DFT results

monoclinic SiGeO₄ in Cc, +1.6% biaxial strain in the (001) plane, other dimensions held
functional: DFT-r2SCAN
remark: without LO-TO splitting
maximum zone-center phonon frequency (no LO-TO splitting): 1120 cm⁻¹

tetragonal Hg₂SSe in P-4m2
functional: PET-MAD-S 1.6 (machine-learned potential)
remark: without LO-TO splitting
maximum zone-center phonon frequency (no LO-TO splitting): 238 cm⁻¹